| formula | symmetry | system | functional | result | observed |
|---|---|---|---|---|---|
| double perovskite Ba2CaMoO6(110) slab | - | 9.0 Å film | r²SCAN | electron affinity 3.2 eV | - |
| layered LiNbO2(11-20) slab | - | 4.3 Å film | HSE06 | computed band gap 0.6 eV | - |
| wurtzite CdSe(10-10) slab | P63mc, No. 186 | 15.2 Å film | PBE | electron affinity 4.7 eV | CdSe (hexagonal, P63mc): electron affinity 4.95 eV |
| zinc-blende SiC(110) slab | - | 4.6 Å film, hydrogen-capped | PBE | computed band gap 2.9 eV | bulk SiC (3C, F-43m): band gap 2.4 eV (300 K) |